surface reaction CH₂CH(ads) + O(ads) → CH₂C(ads) + OH(ads) on Mo(110) by rev-vdW-DF2 (remark: this method missed its lab check) → activation barrier from the separately adsorbed reactants 1.49 eV
surface reaction CH₂CHCH₂O(ads) + O(ads) → CH₂CHCHO(ads) + OH(ads) on Cu(111) by RPBE//rev-vdW-DF2 → activation barrier from the separately adsorbed reactants 0.73 eV